Formula; Symmetry; Method; Energy relative to the Cm phase [meV per atom]
ordered In₀.₅Al₀.₅N; I-42d, tetragonal; DFT (r2SCAN); -51.03